Simulation summary

Within r²SCAN+rVV10, LiLuSeTe in P3m1 (remark: doubtful: it includes the strain energy of another functional's geometry) is found to have a ΔHf of -1.66 eV atom⁻¹. ScPtZn₂ in Fm3̄m, no. 225 was studied in optB88-vdW (remark: doubtful: it includes the strain energy of another functional's geometry), where its ΔHf equals -0.69 eV atom⁻¹.